Computed values

defect complex of an oxygen vacancy and an added hydrogen atom near the a-SiO2/a-InGaZnO4 heterointerface (model 2), 5.7 Å into the amorphous SiO2 from interface 1 by HSE06 (remark: one site in one model; one charge is only metastable; this method missed its lab check) → ε(+1/0) − E_VBM, a-InGaZnO4 3.21 eV
vacant Ga site holding 3 added H near the interface between amorphous Al2O3 and the amorphous InGaZnO4 beneath it, 0.4 Å into the amorphous InGaZnO4 from interface 1 by r2SCAN (remark: one site in one model; a metastable level in HSE06; includes a wider rearrangement of the stack; the same calculation in HSE06 missed its lab check) → ε(+4/+3) − E_VBM, a-InGaZnO4 1.25 eV, ε(+3/+2) − E_VBM, a-InGaZnO4 0.19 eV